Simulation summary

We ran GGA-PBEsol on TiO in P-62m (remark: without LO-TO splitting) and found that its highest zone-center phonon is 590 cm-1.

When Mg₂Hg₂SSe₃ in #156 is calculated with HISS (remark: without LO-TO splitting), the highest zone-center phonon is 356 cm-1.

We ran r2SCAN+D3(BJ) on LaH₂I in #164 (+5.4% shear strain between [11-20] and [0001]) (remark: without LO-TO splitting) and found that its highest zone-center phonon is 1054 cm-1.

We ran r2SCAN meta-GGA on FePd₂Cu in #123 (+1.5% uniaxial strain along [001], other dimensions held) (remark: without LO-TO splitting) and found that its highest zone-center phonon is 244 cm-1.